Compound  Space group  Method  Theoretical band gap [eV]
TlNpSbO6  Imma  HSE06  2.95
Sr3In2As4  C2/m  HSE06  0.70
Mg$_5$TiO$_{10}$B$_2$  Pmc2$_1$  HSE06  2.08
PaNa$_3$Ge$_2$S$_6$  C2/m  HSE06  2.25
CsCe2Br7  Pnma  HSE06  4.34
NpY$_2$Ca$_3$N$_6$  C2/m  HSE06  2.80
Ti$_5$CaSr$_2$Ba$_2$O$_{15}$  Pm  r²SCAN  2.34
beta-AlNaO$_2$  -  HSE06  5.68
TiNbPdCu  P4mm  r²SCAN  0.00
VAg$_2$RbBr$_6$  P1  r²SCAN+U+rVV10  0.56
RhNa$_3$H$_4$  Cmcm  r²SCAN  0.97
TlKAs$_2$O$_7$  P1  r²SCAN  2.64